DFT results

r2SCAN+rVV10 gives Tl3Sm2TmSe6 [C2/m] a density of states effective mass for electrons of 3.7 m₀, an effective density of states for electrons at room temperature of 1.8e+20 cm^-3, a splitting between the lowest and second-lowest conduction bands of 0.17 eV, an effective mass of holes of 0.28 m₀, a mh* (DOS) of 0.30 m₀ and a 300 K effective density of valence-band states NV of 4.1e+18 cm^-3. r²SCAN gives rhombohedral LiTlBi₂O₆ [R3] a density of states effective mass for electrons of 0.70 m₀, an effective density of states for electrons at room temperature of 1.5e+19 cm^-3, a splitting between the lowest and second-lowest conduction bands of 1.88 eV, an effective mass of holes of 2.2 m₀, a mh* (DOS) of 8.4 m₀ and a 300 K effective density of valence-band states NV of 6.1e+20 cm^-3.